1. TiVGe in Pnma, (001) surface, 8.0 Å film: PET-MAD-S 1.6 (machine-learned potential) surface formation energy 2.50 J/m2
2. SrPdSi3 in I4mm, tetragonal, (100) surface plane, t_film = 8.5 Å: PET-OMAD-S (machine-learned potential) surface formation energy 0.90 J/m2
3. Sc3HfCu2 in P4/mmm, tetragonal, (110) surface plane, t_film = 6.8 Å: PBEsol surface formation energy 1.51 J/m2
4. Sc2CuGa2 in P4/mbm, (100) surface, 12.9 Å film: HSE06 (remark: doubtful: it includes the strain energy of another functional's geometry) surface formation energy 1.62 J/m2